Computed values

BaSiF6(10-10)/SiO2(110) [I-42d] heterojunction | r2SCAN+rVV10 with HSE06 band edges | valence band step from SiO2 to BaSiF6 -0.44 eV | conduction band step from SiO2 to BaSiF6 2.04 eV
YNiBi(110)/Cu2GeSe3(010) heterojunction | r2SCAN+rVV10 with HSE06 band edges | valence band step from Cu2GeSe3 to YNiBi 0.61 eV | conduction band step from Cu2GeSe3 to YNiBi 0.34 eV